Calculated properties

crystal, symmetry, case, theory, remark, result
Si, Fd-3m, "struck Si lattice atom, primary knock-on atom with 4 bonds to Si, given 27.1 eV of kinetic energy along [-0.04 -0.73 1], 35° from head-on with a bonded neighbor, aimed 0.6 Å wide of the Si atom 3.8 Å ahead, one 144-atom simulation at 0 K", r2SCAN molecular dynamics, -, excess potential energy over the defect-free crystal at t = 37.71 fs 13.57 eV; excess potential energy over the defect-free crystal at t = 54.8 fs 17.65 eV; excess potential energy over the defect-free crystal at t = 84.35 fs 22.05 eV
clean Ru(0001), -, "F atom (bonded to 3 Ru of the surface) of adsorbed atomic F, θ = 0.99 nm⁻²", RPBE ΔSCF on r2SCAN+rVV10 geometries, not checked against measurements, F 1s binding energy shift relative to F bonded to H in gas-phase HF (work function of the adsorbate-free surface added) -6.26 eV
the gas-phase reaction Hf(NEtMe)4 + H2S → Hf(NEtMe)3(SH) + HNEtMe, -, -, transition-state theory on ωB97M-V//PBE0-D3(BJ), not checked against measurements; the barrier from the reactants' complex may be much higher, log10 k_eff (s⁻¹) per molecule at 100 Pa co-reactant pressure and 200 °C 0.5; log10 k_eff (s⁻¹) per molecule at 100 Pa co-reactant pressure and 300 °C 0.7; log10 k_eff (s⁻¹) per molecule at 100 Pa co-reactant pressure and 400 °C 0.9
Al-for-Si substitution at the β-Si3N4(0001)/Si-terminated CoSi2(111) CSL interface, -, "lowest-energy site, one solute atom per 0.49 nm², 4:1 surface unit cell match, twist angle 0°, Si3N4 strain -1.2% and -1.2%", r2SCAN, "an idealized interface, with no sites tried inside the Si3N4", distance from the Al solute to the nearest N atom 1.84 Å; distance from the Al solute to the nearest Co atom 2.31 Å; distance from the Al solute to the nearest Si atom 2.51 Å; Bader charge on the Al solute atom 2.22 e; μ_Hirshfeld(Al solute) 0.00 μ_B; atomic volume of the Al solute (Voronoi) 14.2 Å^3
amorphous In-Zn oxide (In:Zn = 5:1), -, "O atom (bonded to 3 In at 1.99 to 2.11 Å), defect-free, quenched sample 2", LAK on r2SCAN geometries, such values missed their lab check; a learned potential made the glass, NQCC C_Q for ¹⁷O 4.29 MHz
"substrate-free Hf0.5Zr0.5O2 film with a thickness of 8 cation layers, cut parallel to the (101) plane of the polar Pca21 crystal", -, "polar axis c, Hf and Zr in alternate planes, at -1.5% biaxial strain, bare, faces named by its polarization as cut", r2SCAN+rVV10, "not checked against measurements; the film left that phase as it relaxed, and what it became depends on the search", average bond length of 2-fold coordinated O at the negative polar surface 2.01 Å; average Bader charge of O bonded to 2 cations at the negative polar face -1.25 e; average bond length of 3-fold coordinated O at the negative polar surface 2.10 Å; average Bader charge of O bonded to 3 cations at the negative polar face -1.31 e
dissociative ionization of gas-phase WH2Cl3 by electron impact to give WH2Cl2⁺ + Cl + 2e⁻, -, -, r2SCAN-D4//ωB97X-D3(BJ), not checked against measurements; a structure keeps a stray imaginary mode, reaction threshold energy from thermochemistry at 0 K 11.80 eV
one molecule of HCl on a pristine free-standing double layer of hexagonal SiO2, -, -, r2SCAN+rVV10, r2SCAN+rVV10 missed its lab check on the few such cases measured, energy at the translocation transition state relative to the isolated gas species and membrane 1.36 eV; physisorption energy (negative if bound) -0.184 eV; relative energy ΔE at the minimum within the pore (free-gas reference) -0.043 eV; penetration barrier relative to the physisorption minimum 1.54 eV; barrier E_b from the well in the pore to the highest-energy point of the transit 1.40 eV
amorphous Si3N4 with areal densities of 4.3 × 10¹⁴ NH2/cm² and 4.3 × 10¹⁴ NH/cm², -, "C atom (in C9H10O2Ru; bonded to 2 H, C and Ru) of reacted RuCpEt(CO)2 (inserted into a surface Si-N bond), θ = 0.86 nm⁻²", HSE06 ΔSCF on r2SCAN+rVV10 geometries, "its lab check passed, but had no case like this; one small patch, and a learned potential made the glass; the surface is metastable, as it has a lower form; other products may be lower", carbon 1s ionisation energy referred to the adsorbate-free surface's vacuum level after calibration against a single measured line 287.33 eV
the reaction CH3O* → HCHO* + H* on Al-terminated RuAl(100), -, -, harmonic transition-state theory on rev-vdW-DF2, this method missed its lab check on barriers; a structure isn't fully relaxed, "log10 of the forward rate coefficient in s⁻¹ at 200 °C -0.9; log10 of the forward rate coefficient in s⁻¹ at 300 °C 1.5; log10 of the forward rate coefficient in s⁻¹ at 400 °C 3.3; log10(k_rev/s⁻¹) at 300 °C, per site at unit coverages 5.7"
V_W on the bcc W(310) surface, -, surface reconstruction not considered, r2SCAN, not checked against measurements, harmonic TST attempt frequency for the hop across [001] 59 THz; imaginary frequency of the transition state across [001] (absolute value) 1.6 THz
CoAl, Pm-3m, "Al randomly substituted for Co, concentration 6% on the cobalt sublattice, 2.8 per 100 sites overall", r2SCAN on PBEsol geometries, -, approximate Co share of the projected DOS at the Fermi level 99 %; approximate Al share of the projected DOS at the Fermi level 1 %